- tetragonal Ti2Pt2NiCuAl2 (No. 115): DFT (r2SCAN) ΔEf -0.8 eV per atom
- wurtzite ZnO (P63mc), -0.5% uniaxial strain along [1-100]: HISS calculated band gap 3.5 eV; vs expt.: unstrained ZnO (P63mc): band gap 3.2 eV (300 K)
- Ba2Au2Sn (Immm), -3% biaxial strain in the (100) plane: DFT (r2SCAN) longest center-to-vertex distance in the Ba coordination polyhedron 4.136 angstrom, perpendicular strain ε⊥ along the (100) normal 2.974 %
- Rh5Mg (Cmmm): hybrid DFT (HSE06) lowest zone-center optical phonon frequency (negative if imaginary) 101.0 cm-1
- orthorhombic Al2B3As3Sb2 (No. 44), at a pressure of 16 GPa: DFT-PBEsol average volume per atom 16 Å^3/atom
- monoclinic Sr2Ag2HfSe5 (No. 12): PET-MAD-S 1.6 (machine-learned potential) ΔEf -1.4 eV per atom
- orthorhombic WNbCSi (No. 25): DFT (r2SCAN) ΔEf -0.1 eV per atom
- tetragonal Pb2Fe2OS2F2 (No. 139): optB88-vdW density of states within about 0.2 eV of the Fermi energy 0.425 states/eV per atom, spin polarization near EF -49.10 %, highest spin magnetic moment among all atomic sites 3.329 μB
- tetragonal LiCaP (No. 129): DFT-PBEsol (remark: doubtful) mh* (harmonic average over directions) 0.396 mₑ
- Cu3Au-type Pt3In, (111) in-plane biaxial strain of -0.8%: DFT-PBEsol (remark: without LO-TO splitting) top zone-centre optical mode 192 cm-1
- trigonal In4P2NSb (No. 156): PET-OMat-S (machine-learned potential) average volume per atom 26 Å^3/atom
- tetragonal Cs2MgCdAs2 (No. 115): BEEF-vdW conduction-band effective mass 0.12 mₑ
- La2Cu2GeGa (P-6m2): SG4 density of states within about 0.2 eV of the Fermi energy 0.842 states/eV per atom
- monoclinic SbSAt (No. 11): DFT (LDA) average volume per atom 33 Å^3/atom
- rhombohedral TiV2TaC4 (No. 160): DFT-PBEsol density of states within about 0.2 eV of the Fermi energy 0.426 states/eV per atom, Hill-averaged shear modulus GH 215.4 GPa, E_VRH 525.2 GPa, second-order elastic constant C11 590.1 GPa, second-order elastic constant C12 152.4 GPa, second-order elastic constant C13 192.3 GPa
- tetragonal B2PAs (No. 115), at a pressure of 8 GPa: DFT (LDA) calculated smallest valence-to-conduction band gap at the same k-point 1.281 eV